Computed values

At the PBEsol level, RhAsSe (P2_13, no. 198) shows a lowest optical-branch frequency at the BZ center (negative for an imaginary mode) of 123.0 1/cm, a mean electronic dielectric constant ε∞ of 21.13, a long-wavelength refractive index n∞ averaged over polarisation directions of 4.596 and a signed birefringence (nε − nω) of 0.000. At the PBEsol level, RbCd4P2As (R-3m) (+1% biaxial strain in the (0001) plane) shows a lowest optical-branch frequency at the BZ center (negative for an imaginary mode) of 34.36 1/cm.